## Fe [Fm-3m]
DFT (PBEsol) results
remark: doubtful
electronic density of states near the Fermi level (within about 0.2 eV): 1.635 states/eV per atom
⟨vF⟩: 3.707 10⁵ m/s
largest atomic spin magnetic moment: 0.093 Bohr magnetons
spin polarization ratio near the Fermi energy: -0.22 %
expt.: Fe (γ, Fm-3m): ordered moment 0.7 μB (for Fe, neutron diffraction)

## (111)-oriented L12 TiZn3 surface [Pm-3m, #221], film 6.7 angstroms in thickness
DFT (PBEsol) results
electronic density of states near the Fermi level (within about 0.2 eV): 0.904 states/eV per atom

## (110)-oriented Ta2MoCo surface [Fm-3m, #225], film 6.7 angstroms in thickness
DFT (LDA) results
electronic density of states near the Fermi level (within about 0.2 eV): 1.053 states/eV per atom
spin polarization ratio near the Fermi energy: -0.92 %
largest atomic spin magnetic moment: 0.646 Bohr magnetons

## (100)-oriented ordered Si1.5Ge0.5C surface [I-4m2, #119], film 4.9 angstroms in thickness
DFT (PBE) results
electronic density of states near the Fermi level (within about 0.2 eV): 0.309 states/eV per atom

## Ti4C3N [R-3m, #166]
BLYP results
electronic density of states near the Fermi level (within about 0.2 eV): 0.208 states/eV per atom

## (010)-oriented Ti3Cr3S surface [Cm, #8], film 3.8 angstroms in thickness
DFT (LDA) results
remark: doubtful
electronic density of states near the Fermi level (within about 0.2 eV): 1.636 states/eV per atom

## Sc3Pb [I4/mmm, #139]
rVV10 results
electronic density of states near the Fermi level (within about 0.2 eV): 1.413 states/eV per atom
⟨vF⟩: 1.759 10⁵ m/s

## MnP-type PtGe [Pnma, #62]
optB88-vdW results
electronic density of states near the Fermi level (within about 0.2 eV): 0.254 states/eV per atom

## TiCoCuAl [Pmm2]
DFT (PBEsol) results
electronic density of states near the Fermi level (within about 0.2 eV): 0.755 states/eV per atom
⟨vF⟩: 3.147 10⁵ m/s

## δ-TiH2 [Fm-3m], (111) surface, 17.9 Å film
DFT (r2SCAN) results
electronic density of states near the Fermi level (within about 0.2 eV): 0.615 states/eV per atom

## (110)-oriented tetragonal WSi2 surface [I4/mmm, #139], film 9.1 angstroms in thickness
DFT (LDA) results
electronic density of states near the Fermi level (within about 0.2 eV): 0.471 states/eV per atom

## (11-20)-oriented InAuPdSn surface [P3m1, #156], film 4.2 angstroms in thickness
DFT (PBEsol) results
remark: doubtful
electronic density of states near the Fermi level (within about 0.2 eV): 0.438 states/eV per atom

## Pt2GeSi [Pmma], (100) surface, 4.9 Å film
vdW-DF-C09 results
electronic density of states near the Fermi level (within about 0.2 eV): 0.173 states/eV per atom

## Cu, thin film exposing the (110) face, about 11 Å thick, with silver in place of the outermost copper
DFT (PBEsol) results
electronic density of states near the Fermi level (within about 0.2 eV): 0.292 states/eV per atom

## (11-20)-oriented GeSi3C3Sn surface [P3m1, #156], film 5.0 angstroms in thickness
DFT (PBEsol) results
electronic density of states near the Fermi level (within about 0.2 eV): 0.308 states/eV per atom

## TaMo [Cmmm, #65]
DFT (PBEsol) results
electronic density of states near the Fermi level (within about 0.2 eV): 0.677 states/eV per atom
⟨vF⟩: 6.870 10⁵ m/s

## (110)-oriented Li2ScAg2 surface [C2/m, #12], film 10.4 angstroms in thickness
DFT (PBE) results
electronic density of states near the Fermi level (within about 0.2 eV): 0.565 states/eV per atom

## (100)-oriented ZrTa2Ga9 surface [C2/m, #12], film 20.7 angstroms in thickness
DFT (PBEsol) results
electronic density of states near the Fermi level (within about 0.2 eV): 0.344 states/eV per atom

## (110)-oriented IrRhAl2 surface [P4/mmm, #123], film 4.2 angstroms in thickness
DFT (LDA) results
electronic density of states near the Fermi level (within about 0.2 eV): 0.652 states/eV per atom

## (110)-oriented AuIn2 surface [Fm-3m, #225], film 6.9 angstroms in thickness
DFT (PBEsol) results
remark: doubtful
electronic density of states near the Fermi level (within about 0.2 eV): 0.400 states/eV per atom

## (10-10)-oriented In surface [P63/mmc, #194], film 5.7 angstroms in thickness
optB88-vdW results
electronic density of states near the Fermi level (within about 0.2 eV): 0.488 states/eV per atom

## TiFe, thin film exposing the (110) face, ca. 8 Å thick
DFT (PBEsol) results
electronic density of states near the Fermi level (within about 0.2 eV): 0.948 states/eV per atom

## (11-20)-oriented GaAlNP surface [R3m, #160], film 5.2 angstroms in thickness
DFT (r2SCAN) results
electronic density of states near the Fermi level (within about 0.2 eV): 0.237 states/eV per atom

## PdPtAsI [R3m, #160]
optB88-vdW results
electronic density of states near the Fermi level (within about 0.2 eV): 0.427 states/eV per atom
⟨vF⟩: 5.663 10⁵ m/s